Calculated properties

With RPBE, we obtain for an isolated Zn adatom on the bare NiAl(110) surface (remark: the same calculation in r2SCAN+rVV10 missed its lab check on metal adatoms) an adatom adsorption energy, E_ads = E(slab+atom) − E(slab) − E(atom) of -0.665 eV.